First-principles data

vdW-DF3-opt1 gives V(N)^0 (next to 4 Al) in Al5 As3 In1 N3 in Cm, monoclinic (36 atoms/cell) a calculated energy separation between the highest filled and lowest empty states of 0.000 eV.
GAM gives a free-standing 2D crystal of Ag1 C1 N1 O1 in P21/m, monoclinic (N = 2 layers) an E_vac − E_CBM of 4.46 eV.
SevenNet-0 (machine-learned potential) predicts that Ge2 Nb1 Ni2 W1 in Pmn21, orthorhombic has a G_VRH of 35.60 GPa, an isotropic Young's modulus in the Voigt–Reuss–Hill (VRH) scheme of 100.7 GPa, a Γ-point frequency of the computational cell's topmost phonon branch of 252.7 cm⁻¹, a Hill-averaged Poisson ratio of 0.415, a longitudinal sound speed in the polycrystalline material of 4.814 km/s and a v_t (polycrystal) of 1.837 km/s.
HSE predicts that the (11-20) surface plane of Co1 Fe2 Ni1 in R3m, rhombohedral (4.9 Å thin film) has a calculated bandgap of 0.00 eV.